First-principles data

HBr on unpassivated, bare Cu(110), coverage 0.93 per nm², reacted: split into Br (on Cu) and H (on Cu), 1 Br-H bond opened | vdW-DF2 | shortest adsorbate–surface Br–Cu distance: 2.48 angstrom